Relaxed structures from a DFT study of Cd on In's site next to P on In's site in InP (F-43m)

They can include metastable forms and reference structures, such as a clean host or a free molecule. Learned potentials proposed many of the starting structures, and made any amorphous part.

A periodic cell (CdIn126P129, charge -1), relaxed in DD-r2SCAN (10.3% exact exchange):
256
Lattice="-11.784 11.784 11.784 11.784 -11.784 11.784 11.784 11.784 -11.784" pbc="T T T"
In 8.896 11.72 -8.879
P 7.367 7.365 -7.363
P 13.265 7.357 -7.356
P 10.354 10.279 -7.382
P 7.419 13.24 -7.42
In 11.784 5.896 -5.895
In 8.854 8.841 -5.905
In 5.922 11.787 -5.92
P 7.355 4.416 -4.407
P 13.251 4.417 -4.416
P 19.148 4.418 -4.419
P 4.416 7.352 -4.411
P 10.309 7.364 -4.416
P 7.371 10.307 -4.427
P 4.437 13.257 -4.439
In 17.659 2.953 -2.953
In 5.893 8.832 -2.951
In 2.958 11.789 -2.956
In 5.894 14.734 -2.951
In 11.776 2.944 -2.946
In 2.942 5.869 -2.937
In 8.832 5.889 -2.946
In 14.723 5.893 -2.945
In 11.784 8.841 -2.949
In 8.838 11.781 -2.947
In 2.945 17.703 -2.931
P 7.353 1.469 -1.467
P 13.251 1.47 -1.472
P 19.125 1.483 -1.483
P 4.351 4.341 -1.453
P 10.305 4.416 -1.47
P 16.193 4.422 -1.469
P 7.337 7.339 -1.468
P 1.476 7.364 -1.472
P 13.252 7.367 -1.471
P 4.42 10.309 -1.478
P 10.303 10.303 -1.47
P 1.48 13.258 -1.478
P 7.365 13.257 -1.476
P 4.422 16.206 -1.477
P 1.506 19.174 -1.43
In 11.773 -0.001 0.001
In 17.663 0.013 -0.011
In 8.826 2.938 -0.003
In 14.722 2.944 0.002
In 5.848 5.843 -0.008
In 11.778 5.89 -0.001
In 2.946 8.837 0
In 8.821 8.821 -0.005
In 0.002 11.789 -0.001
In 5.887 11.785 -0.005
In 11.782 11.782 0
In 2.945 14.74 -0.001
In 0.008 17.696 -0.003
In 2.867 2.857 0.058
P 22.154 1.411 1.32
P 7.37 -1.475 1.486
P 13.252 -1.472 1.474
P 19.132 -1.469 1.467
P 4.404 1.428 1.497
P 10.309 1.479 1.481
P 16.197 1.473 1.478
P 1.466 4.438 1.475
P 7.352 4.408 1.476
P 13.252 4.417 1.474
P -1.475 7.37 1.478
P 4.418 7.359 1.471
P 10.303 7.36 1.471
P 1.472 10.312 1.473
P 7.357 10.307 1.465
P -1.475 13.256 1.477
P 4.416 13.258 1.47
P 1.474 16.209 1.476
P 4.424 19.136 1.49
P -1.43 19.165 1.505
In 11.781 -2.947 2.948
In 2.892 -0.127 2.88
In 0.066 2.884 2.907
In 5.872 2.924 2.938
In 17.68 2.942 2.946
In -2.944 5.889 2.947
In 8.828 5.886 2.945
In 14.727 5.886 2.948
In 5.894 8.832 2.946
In 11.78 8.833 2.946
In 2.944 11.786 2.946
In 8.832 11.779 2.937
In -0.001 14.737 2.944
In 5.892 14.729 2.944
In -2.93 17.69 2.943
In 0.135 20.68 2.885
In 17.673 -2.951 2.951
In 8.836 -0.001 2.95
In 14.723 0 2.951
In 11.776 2.958 2.959
In 2.949 5.894 2.954
In -0.003 8.843 2.951
In -2.956 11.79 2.958
In 2.957 17.673 2.959
P 7.374 -4.426 4.427
P 13.26 -4.418 4.417
P 4.426 -1.483 4.424
P 10.315 -1.47 4.424
P 16.203 -1.473 4.421
P 1.507 1.429 4.405
P 7.365 1.478 4.424
P 13.255 1.479 4.425
P -1.458 4.362 4.364
P 4.421 4.416 4.421
P 10.311 4.441 4.441
P 16.209 4.416 4.421
P -4.416 7.361 4.421
P 1.471 7.364 4.422
P 7.369 7.365 4.427
P 13.255 7.358 4.415
P -1.481 10.31 4.424
P 4.415 10.306 4.416
P 10.3 10.308 4.405
P -4.436 13.252 4.434
P 1.467 13.256 4.418
P 7.362 13.254 4.413
P -1.477 16.202 4.424
P 4.422 16.19 4.429
In 5.893 -5.894 5.894
In 2.957 -2.956 5.891
In 14.733 -2.952 5.899
In 8.839 -2.943 5.894
In 0.002 -0.002 5.881
In 5.888 -0.003 5.887
In 11.784 0.003 5.897
In -2.936 2.934 5.879
In 2.944 2.93 5.88
In 8.836 2.953 5.897
In 14.727 2.957 5.898
In -5.898 5.9 5.901
In -0.005 5.861 5.864
In 5.893 5.89 5.894
In 11.778 5.93 5.927
In -2.963 8.845 5.904
In 2.945 8.836 5.899
In 8.849 8.84 5.9
In 14.708 8.846 5.901
In -5.938 11.812 5.94
In -0.009 11.787 5.894
In 5.888 11.784 5.886
In 11.78 11.77 5.888
In -2.959 14.731 5.896
In 2.939 14.727 5.894
In -5.89 17.67 5.893
P -4.411 4.411 7.349
P -1.474 7.346 7.344
P 4.423 -4.424 7.375
P 10.315 -4.414 7.363
P 1.476 -1.475 7.361
P 7.366 -1.469 7.367
P 13.261 -1.471 7.366
P -1.469 1.467 7.364
P 4.423 1.476 7.368
P 10.312 1.478 7.369
P 1.475 4.411 7.357
P 7.372 4.433 7.378
P 13.259 4.434 7.375
P -7.365 7.376 7.368
P 4.426 7.367 7.373
P 10.324 7.422 7.43
P -4.44 10.309 7.375
P 1.466 10.308 7.364
P 7.36 10.312 7.358
P -7.423 13.242 7.421
P -1.482 13.255 7.368
P 4.41 13.252 7.363
In 11.786 -8.83 8.837
In 8.828 -5.875 8.832
In 5.889 -2.94 8.839
In 11.787 -2.946 8.84
In 2.945 0 8.835
In 8.838 0.002 8.84
In 0.004 2.941 8.837
In 5.895 2.952 8.841
In 11.787 2.954 8.84
In -2.945 5.885 8.834
In 2.945 5.889 8.834
In -0.011 8.827 8.829
In 5.903 8.843 8.845
In -2.964 11.781 8.841
In 2.939 11.78 8.838
In 8.829 11.805 8.821
In -5.921 14.704 8.825
In 8.85 5.908 8.85
In -5.918 8.853 8.882
In 11.87 8.902 8.882
Cd -8.882 11.716 8.905
P 10.296 -7.341 10.297
P 7.359 -4.409 10.315
P 4.416 -1.469 10.314
P 10.312 -1.472 10.313
P 1.479 1.476 10.315
P 7.366 1.476 10.314
P -1.47 4.413 10.308
P 4.438 4.441 10.316
P 10.317 4.424 10.318
P -4.411 7.353 10.307
P 1.47 7.362 10.307
P 7.425 7.426 10.331
P -1.478 10.305 10.307
P 4.414 10.308 10.31
P 13.054 -10.412 10.416
P -7.375 10.28 10.36
P 10.399 10.488 10.399
P 11.01 -10.999 11.042
In 8.808 -8.806 11.763
In 5.879 -5.879 11.784
In 11.768 -5.885 11.775
In 2.941 -2.943 11.787
In 8.835 -2.94 11.79
In 5.89 0.004 11.788
In -2.946 2.945 11.784
In 2.959 2.956 11.784
In 8.842 2.951 11.786
In -5.894 5.9 11.789
In -0.002 5.89 11.784
In 5.927 5.925 11.782
In -2.955 8.836 11.787
In 2.939 8.838 11.783
In 8.912 8.89 11.843
In -5.91 11.756 11.777
In -8.866 8.91 11.897
P -10.445 10.445 13.115
P 7.348 -7.349 13.262
P 4.413 -4.412 13.265
P 1.47 -1.471 13.26
P 7.362 -1.47 13.262
P -1.473 1.472 13.257
P 4.421 1.477 13.261
P -4.418 4.416 13.256
P 1.474 4.42 13.255
P 7.374 4.43 13.259
P -1.472 7.365 13.256
P 4.42 7.369 13.252
In 5.888 -2.94 14.743
In 2.947 0 14.74
In 0.008 2.94 14.733
In 5.898 2.953 14.734
In -2.945 5.889 14.729
In 2.95 5.891 14.728
In -5.889 8.825 14.738
P 4.418 -1.471 16.216
P 1.475 1.474 16.207
P -1.47 4.419 16.198
P 4.418 4.421 16.201
In -2.946 2.946 17.668
In 2.972 2.927 17.691
In 0.002 5.889 17.675
P 1.466 -1.463 19.124
P -1.473 1.482 19.129
P 1.478 4.418 19.138

A periodic cell (CdIn126P129, charge +1), relaxed in r2SCAN:
256
Lattice="-11.8135 11.8135 11.8135 11.8135 -11.8135 11.8135 11.8135 11.8135 -11.8135" pbc="T T T"
P 13.276 10.339 -10.308
In 8.883 11.833 -8.874
In 11.841 8.872 -8.832
P 7.384 7.385 -7.381
P 13.291 7.372 -7.361
P 10.334 10.339 -7.38
P 7.383 13.282 -7.385
In 11.812 5.9 -5.891
In 17.716 5.907 -5.909
In 8.865 8.864 -5.903
In 5.911 11.812 -5.908
P 13.293 4.423 -4.422
P 4.433 7.388 -4.433
P 10.33 7.378 -4.424
P 7.383 10.339 -4.428
P 4.428 13.286 -4.426
In 2.958 5.915 -2.952
In 8.848 5.896 -2.955
In 14.783 5.891 -2.951
In 5.909 8.861 -2.954
In 11.815 8.861 -2.957
In 2.953 11.803 -2.954
In 8.849 11.828 -2.956
In 5.878 14.795 -2.956
In 11.813 2.95 -2.95
P 7.38 1.478 -1.476
P 13.291 1.476 -1.473
P 4.437 4.44 -1.474
P 10.333 4.427 -1.478
P 16.269 4.407 -1.479
P 1.481 7.386 -1.47
P 7.385 7.384 -1.478
P 13.296 7.377 -1.484
P 4.431 10.333 -1.473
P 10.332 10.345 -1.484
P 1.476 13.281 -1.473
P 7.363 13.311 -1.479
P 4.375 16.298 -1.487
In 5.908 0.015 0.015
In 11.813 0.012 0.012
In 14.779 2.944 -0.002
In 2.95 2.958 -0.013
In 8.857 2.958 0.004
In 0.003 5.904 0.004
In 5.914 5.911 0.004
In 11.817 5.903 -0.011
In 2.964 8.855 0.012
In 8.86 8.866 -0.011
In -0.003 11.803 0.004
In 5.9 11.82 -0.003
In 2.941 14.777 -0.009
P 22.156 1.434 1.435
P 1.466 16.299 1.426
P 4.383 19.202 1.424
P 7.38 -1.476 1.478
P 13.291 -1.473 1.477
P 4.42 1.481 1.482
P 10.336 1.494 1.494
P 16.264 1.467 1.467
P 1.475 4.424 1.48
P 7.388 4.436 1.489
P 13.292 4.426 1.472
P -1.478 7.382 1.48
P 4.448 7.383 1.498
P 10.335 7.381 1.466
P 1.478 10.333 1.48
P 7.381 10.338 1.474
P -1.476 13.288 1.479
P 4.421 13.303 1.469
P 7.373 16.25 1.468
P -1.471 19.208 1.503
In 11.813 -2.95 2.95
In 14.779 -0.002 2.945
In -0.023 2.918 2.918
In 17.733 2.947 2.948
In 14.781 5.894 2.936
In 11.812 8.86 2.924
In 2.95 11.819 2.947
In 8.847 11.827 2.938
In -0.003 14.796 2.929
In 5.9 14.775 2.947
In 2.944 17.736 2.95
In 2.95 -0.013 2.958
In 8.857 0.004 2.958
In 5.903 2.954 2.954
In 11.818 2.973 2.973
In -2.953 5.899 2.951
In 2.952 5.901 2.954
In 8.868 5.914 2.956
In -0.001 8.856 2.954
In 5.929 8.863 2.976
In -2.958 11.81 2.959
In -2.961 17.715 2.966
P 13.293 -4.422 4.423
P 4.437 -1.474 4.44
P 10.333 -1.479 4.427
P 16.269 -1.479 4.407
P 1.475 1.48 4.425
P 7.388 1.489 4.436
P 13.292 1.471 4.426
P -1.474 4.419 4.419
P 4.439 4.437 4.437
P 16.247 4.426 4.426
P -4.429 7.386 4.431
P 1.476 7.381 4.429
P 13.289 7.384 4.407
P -1.475 10.338 4.43
P 4.427 10.338 4.428
P 10.338 10.335 4.41
P 1.475 13.311 4.411
P 7.38 13.297 4.427
P -1.478 16.243 4.434
P 4.423 16.251 4.42
P 10.345 4.473 4.473
P 7.431 7.39 4.477
In 11.812 -5.891 5.9
In 17.716 -5.91 5.907
In 2.958 -2.952 5.915
In 8.848 -2.956 5.896
In 14.783 -2.951 5.891
In 0.003 0.003 5.904
In 5.914 0.004 5.912
In 11.817 -0.011 5.903
In 14.781 2.936 5.894
In -2.953 2.951 5.899
In 2.952 2.954 5.901
In 8.868 2.956 5.914
In -5.894 5.896 5.896
In -0.003 5.898 5.898
In 5.909 5.914 5.914
In 11.874 5.925 5.925
In 14.728 8.803 5.943
In -2.946 8.859 5.908
In 2.944 8.862 5.904
In 8.883 8.92 5.933
In -5.914 11.805 5.917
In 0.001 11.826 5.896
In 5.892 11.826 5.894
In 11.748 11.786 5.945
In -2.959 14.762 5.909
In 2.954 14.772 5.904
P 7.384 -7.381 7.385
P 13.291 -7.361 7.373
P 4.433 -4.434 7.388
P 10.33 -4.424 7.378
P 1.481 -1.47 7.386
P 7.385 -1.478 7.385
P 13.296 -1.484 7.377
P -1.478 1.479 7.383
P 4.448 1.498 7.384
P 10.335 1.465 7.381
P -4.429 4.431 7.386
P 1.476 4.429 7.381
P 13.289 4.406 7.384
P 7.432 4.477 7.391
P -7.366 7.387 7.387
P -1.471 7.382 7.382
P 4.42 7.382 7.382
P -4.424 10.338 7.384
P 1.472 10.343 7.379
P 7.363 10.338 7.384
P -1.476 13.291 7.383
P 4.431 13.293 7.386
P -4.45 16.224 7.385
P 10.505 7.534 7.534
P 13.109 10.162 7.564
In 14.728 5.943 8.803
In 8.913 11.763 8.81
In 11.841 -8.832 8.872
In 8.865 -5.904 8.864
In 5.909 -2.954 8.862
In 11.815 -2.957 8.861
In 2.964 0.012 8.855
In 8.86 -0.011 8.866
In 11.812 2.923 8.86
In -0.001 2.954 8.856
In 5.929 2.976 8.863
In -2.946 5.908 8.859
In 2.944 5.904 8.862
In 8.883 5.933 8.92
In -5.887 8.867 8.867
In 0 8.863 8.863
In 5.881 8.859 8.86
P 11.783 8.854 8.854
In -8.904 11.818 8.946
In -2.949 11.817 8.865
In 2.949 11.815 8.859
In -5.938 14.745 8.863
In 5.946 14.733 8.864
P 13.109 7.564 10.162
P 10.53 10.15 10.151
P 13.276 -10.308 10.34
P 10.334 -7.381 10.34
P 7.383 -4.428 10.339
P 4.431 -1.474 10.334
P 10.333 -1.485 10.345
P 1.478 1.479 10.333
P 7.381 1.473 10.338
P -1.475 4.43 10.338
P 4.427 4.427 10.338
P 10.338 4.41 10.335
P -4.424 7.384 10.338
P 1.472 7.379 10.344
P 7.363 7.384 10.338
P -7.376 10.336 10.337
P -1.473 10.344 10.344
P 4.426 10.339 10.34
P 7.452 13.237 10.328
In 8.883 -8.874 11.833
In 5.911 -5.909 11.813
In 2.953 -2.954 11.803
In 8.849 -2.956 11.829
In -0.003 0.004 11.803
In 5.9 -0.003 11.82
In 2.95 2.947 11.819
In 8.847 2.938 11.828
In -2.958 2.959 11.811
In -5.914 5.916 11.806
In 0.001 5.895 11.826
In 5.892 5.894 11.826
In 11.748 5.945 11.787
In 8.913 8.81 11.764
In -8.904 8.946 11.819
In -2.949 8.865 11.817
In 2.949 8.858 11.815
Cd -11.763 11.793 11.793
In 5.931 11.802 11.802
P 7.452 10.328 13.237
P 7.383 -7.385 13.282
P 4.428 -4.426 13.286
P 1.476 -1.473 13.281
P 7.363 -1.479 13.311
P -1.476 1.479 13.288
P 4.421 1.468 13.304
P 1.475 4.411 13.311
P 7.38 4.426 13.297
P -1.476 7.382 13.291
P 4.431 7.386 13.293
In -5.938 8.862 14.745
In 5.946 8.863 14.733
In 5.878 -2.956 14.795
In 2.941 -0.009 14.777
In -0.003 2.929 14.796
In 5.9 2.947 14.775
In -2.959 5.909 14.762
In 2.954 5.904 14.772
P 7.373 1.468 16.25
P -1.478 4.434 16.243
P -4.45 7.384 16.225
P 4.375 -1.487 16.298
P 1.466 1.426 16.299
P 4.423 4.419 16.251
In 2.944 2.95 17.736
In -2.961 2.966 17.715
P 4.383 1.424 19.202
P -1.471 1.503 19.208

A periodic cell (CdIn126P129, net moment 1 μB), relaxed in r2SCAN:
256
Lattice="-11.8135 11.8135 11.8135 11.8135 -11.8135 11.8135 11.8135 11.8135 -11.8135" pbc="T T T"
In 11.85 8.866 -8.867
P 7.382 7.383 -7.382
P 13.298 7.378 -7.378
P 10.355 10.329 -7.391
P 7.431 13.276 -7.432
In 11.81 5.905 -5.905
In 8.861 8.859 -5.91
In 5.932 11.812 -5.931
In 8.867 14.757 -5.916
P 7.377 4.428 -4.42
P 13.288 4.428 -4.428
P 4.421 7.364 -4.421
P 10.335 7.385 -4.429
P 7.384 10.332 -4.432
In 17.694 2.97 -2.97
In 8.854 5.905 -2.954
In 14.759 5.91 -2.952
In 5.902 8.849 -2.956
In 11.811 8.862 -2.952
In 2.965 11.817 -2.965
In 8.858 11.81 -2.951
In 5.908 14.771 -2.96
In 2.956 17.737 -2.955
In 2.944 5.879 -2.942
P 7.377 1.474 -1.475
P 19.163 1.488 -1.488
P 4.367 4.352 -1.461
P 10.333 4.429 -1.477
P 16.234 4.434 -1.472
P 1.48 7.385 -1.478
P 7.355 7.356 -1.472
P 13.287 7.386 -1.475
P 4.43 10.335 -1.483
P 10.328 10.33 -1.473
P 1.483 13.29 -1.484
P 7.381 13.292 -1.48
P 4.431 16.249 -1.482
P 1.488 19.214 -1.458
In 11.805 -0.005 0.003
In 17.698 0.006 -0.004
In 2.871 2.871 0.037
In 8.854 2.947 -0.004
In 14.756 2.952 0
In 5.865 5.859 -0.006
In 11.808 5.905 -0.002
In 8.842 8.843 -0.005
In 2.955 8.862 0
In 0.005 11.817 0.001
In 5.903 11.814 -0.006
In 11.816 11.809 0
In 2.955 14.771 -0.005
In 0.009 17.724 -0.006
P 22.227 1.385 1.283
P 7.398 -1.478 1.488
P 13.285 -1.481 1.482
P 19.18 -1.47 1.471
P 4.43 1.453 1.476
P 10.338 1.484 1.483
P 16.234 1.477 1.481
P 1.471 4.445 1.472
P 7.379 4.425 1.477
P 13.286 4.43 1.477
P 19.209 4.415 1.474
P -1.479 7.391 1.48
P 4.429 7.378 1.474
P 10.33 7.38 1.473
P 1.48 10.338 1.479
P 7.375 10.333 1.468
P -1.48 13.288 1.479
P 4.427 13.29 1.473
P 1.477 16.244 1.476
P -1.456 19.206 1.483
P 4.44 19.18 1.494
In 2.961 -0.027 2.947
In 20.717 -0.041 2.906
In 0.04 2.906 2.899
In 5.9 2.947 2.946
In 11.812 8.855 2.949
In 8.855 11.809 2.94
In 5.904 14.765 2.949
In 11.813 -2.964 2.964
In 17.712 -2.961 2.96
In 8.866 0.002 2.959
In 14.758 -0.002 2.958
In 17.724 2.946 2.951
In 11.808 2.966 2.965
In -2.949 5.902 2.951
In 2.958 5.912 2.96
In 8.855 5.907 2.955
In 14.766 5.902 2.953
In 0 8.867 2.957
In 5.909 8.856 2.954
In -2.964 11.819 2.964
In 2.958 11.814 2.958
In -0.004 14.768 2.951
In -2.951 17.726 2.952
In 2.958 17.712 2.959
P 7.391 -4.433 4.434
P 13.29 -4.444 4.442
P 4.44 -1.486 4.436
P 10.343 -1.475 4.434
P 16.242 -1.479 4.432
P 1.484 1.458 4.421
P 7.384 1.482 4.431
P 13.288 1.482 4.434
P -1.466 4.376 4.378
P 4.433 4.43 4.43
P 16.252 4.427 4.427
P -4.426 7.376 4.427
P 1.476 7.383 4.431
P 7.388 7.388 4.439
P 13.29 7.379 4.425
P -1.483 10.337 4.432
P 4.437 10.334 4.436
P 10.326 10.335 4.413
P 1.472 13.289 4.428
P 7.38 13.285 4.423
P -1.48 16.245 4.43
P 4.43 16.235 4.435
P 10.338 4.453 4.451
In 5.902 -5.903 5.902
In 2.958 -2.956 5.91
In 8.864 -2.951 5.906
In 14.767 -2.963 5.914
In 0.001 -0.001 5.911
In 5.912 0.002 5.909
In 11.815 0.003 5.911
In 2.953 2.952 5.901
In 8.86 2.962 5.91
In 14.768 2.96 5.907
In -5.911 5.913 5.911
In -0.001 5.878 5.879
In 5.91 5.909 5.909
In 11.812 5.943 5.937
In -2.964 8.864 5.911
In 2.955 8.86 5.912
In 8.874 8.865 5.914
In 14.747 8.869 5.912
In -0.008 11.815 5.906
In 5.918 11.812 5.915
In 11.82 11.79 5.889
In -2.966 14.767 5.908
In 2.946 14.763 5.905
In -5.909 17.711 5.909
In -5.95 11.839 5.951
P 4.431 -4.431 7.388
P 10.343 -4.426 7.38
P 1.479 -1.476 7.385
P 7.387 -1.476 7.386
P 13.294 -1.476 7.383
P -1.475 1.473 7.385
P 4.431 1.481 7.383
P 10.337 1.481 7.384
P 16.261 1.476 7.363
P -4.424 4.424 7.369
P 1.479 4.427 7.379
P 7.389 4.443 7.394
P 13.292 4.44 7.387
P -7.382 7.395 7.382
P -1.476 7.364 7.36
P 4.44 7.389 7.391
P 10.347 7.437 7.445
P -4.442 10.336 7.385
P 1.47 10.334 7.38
P 7.408 10.344 7.406
P -7.437 13.274 7.439
P -1.484 13.29 7.383
P 4.422 13.284 7.38
In 8.841 -5.88 8.844
In -0.008 8.849 8.849
In -5.929 14.741 8.843
In 11.754 -8.876 8.88
In 5.902 -2.946 8.862
In 11.816 -2.95 8.861
In 2.954 0.004 8.862
In 8.862 0.003 8.862
In 0.005 2.95 8.862
In 5.909 2.96 8.862
In 11.817 2.957 8.859
In -2.95 5.9 8.854
In 2.957 5.909 8.859
In 8.87 5.92 8.87
In -5.918 8.872 8.886
In 5.919 8.868 8.869
In 11.884 8.933 8.884
Cd -8.913 11.773 8.922
In -2.965 11.811 8.859
In 2.943 11.811 8.859
In 8.862 11.88 8.852
In -0.008 14.764 8.859
P 10.319 -7.346 10.325
P 7.376 -4.421 10.341
P 4.428 -1.473 10.34
P 10.339 -1.474 10.339
P 1.484 1.481 10.341
P 7.383 1.479 10.337
P -1.474 4.426 10.334
P 10.34 4.431 10.34
P 4.451 4.454 10.341
P -4.421 7.374 10.331
P 1.473 7.382 10.332
P -1.479 10.331 10.33
P 4.423 10.335 10.334
P 1.47 13.286 10.338
P 7.444 7.444 10.354
P -7.379 10.331 10.354
P 10.451 10.56 10.444
P 11.741 -11.726 11.769
In 8.844 -8.842 11.753
In 5.909 -5.91 11.815
In 11.807 -5.888 11.811
In 2.956 -2.956 11.817
In 8.857 -2.944 11.817
In 5.906 0.004 11.817
In -2.951 2.951 11.812
In 2.968 2.965 11.814
In 8.862 2.954 11.815
In -5.898 5.905 11.812
In 0 5.904 11.812
In 5.94 5.94 11.814
In -8.819 8.868 11.823
In -2.954 8.856 11.812
In 2.945 8.859 11.813
In -5.903 11.782 11.804
In 8.923 8.928 11.854
P 4.435 -4.434 13.295
P 1.479 -1.479 13.291
P 7.38 -1.474 13.295
P -1.475 1.474 13.287
P 4.432 1.481 13.293
P -4.426 4.425 13.291
P 1.479 4.431 13.287
P 7.387 4.435 13.291
P -1.473 7.382 13.289
P 4.429 7.387 13.286
P -10.341 10.353 13.261
In 5.903 -2.948 14.777
In 2.956 -0.001 14.773
In 0.008 2.947 14.766
In 5.907 2.957 14.774
In -2.949 5.906 14.764
In 2.955 5.904 14.767
In -5.896 8.854 14.767
P 1.48 1.479 16.245
P -1.47 4.431 16.237
P 4.423 4.43 16.246
P 4.43 -1.475 16.254
P 7.367 1.472 16.258
In 2.975 2.929 17.741
In -2.964 2.964 17.699
In 0.006 5.882 17.74
P 1.475 -1.458 19.176
P -1.48 1.484 19.159
P -4.435 4.433 19.191
P 1.469 4.387 19.226
P 1.236 1.345 22.278
